Calculated properties

TaIrCuGa (F-43m)
functional: r2SCAN shifted to the HSE06 gap
α_dir(589 nm): 31 per μm
photovoltaic efficiency limit of a 0.5 μm film from direct optical transitions: 12.5 %

H8 I6 N2 Pt1 (Fm-3m, #225)
functional: r2SCAN+rVV10 shifted to the HSE06 gap
α_dir(589 nm): 12 per μm
photovoltaic efficiency limit of a 0.5 μm film from direct optical transitions: 13.8 %

cubic caesium lead chloride (Pm-3m, #221)
functional: r2SCAN shifted to the HSE06 gap + spin-orbit coupling
α_dir(589 nm): 2.7 per μm
photovoltaic efficiency limit of a 0.5 μm film from direct optical transitions: 27.9 %

Ba2 Ir1 Mg1 O6 (Fm-3m, #225)
functional: r2SCAN shifted to the HSE06 gap
α_dir(589 nm): 0.91 per μm
photovoltaic efficiency limit of a 0.5 μm film from direct optical transitions: 17.9 %

half-Heusler HfIrSb
functional: r2SCAN shifted to the HSE06 gap
α_dir(589 nm): 4.4 per μm
photovoltaic efficiency limit of a 0.5 μm film from direct optical transitions: 27.1 %

B2 barium monotelluride
functional: r2SCAN+rVV10 shifted to the HSE06 gap
α_dir(589 nm): 9.1 per μm
photovoltaic efficiency limit of a 0.5 μm film from direct optical transitions: 22.6 %

half-Heusler ScPdBi
functional: r2SCAN shifted to the HSE06 gap
α_dir(589 nm): 43 per μm
photovoltaic efficiency limit of a 0.5 μm film from direct optical transitions: 6.4 %

Na10SrSn12 (I-43m)
functional: r2SCAN shifted to the HSE06 gap
α_dir(589 nm): 44 per μm
photovoltaic efficiency limit of a 0.5 μm film from direct optical transitions: 30.5 %

B1 lead monosulfide
functional: r2SCAN+rVV10 shifted to the HSE06 gap
α_dir(589 nm): 12 per μm
photovoltaic efficiency limit of a 0.5 μm film from direct optical transitions: 23.3 %

Ag3 Hf1 Rb1 Se4 (P-43m, #215)
functional: r2SCAN+rVV10 shifted to the HSE06 gap
α_dir(589 nm): 0.00 per μm
photovoltaic efficiency limit of a 0.5 μm film from direct optical transitions: 4.0 %

ordered In0.875Al0.125As (F-43m, #216)
functional: r2SCAN+rVV10 shifted to the HSE06 gap
α_dir(589 nm): 8.6 per μm
photovoltaic efficiency limit of a 0.5 μm film from direct optical transitions: 21.8 %

Fr1 N2 V1 (Fd-3m, #227)
functional: r2SCAN shifted to the HSE06 gap
α_dir(589 nm): 44 per μm
photovoltaic efficiency limit of a 0.5 μm film from direct optical transitions: 31.9 %